Computed values

ScNi2Zn (space group P4/mmm), neutral antisite Zn on the Ni sublattice (Zn(Ni)), supercell size: 32 atoms, reference: pure elements
functional: DFT (PBEsol)
formation energy: 0.60 eV

Ag7Al3 (space group Pm)
functional: HSE06 hybrid DFT
remark: doubtful
D(E) averaged from about 0.4 eV below to about 0.4 eV above EF: 0.214 states/eV per atom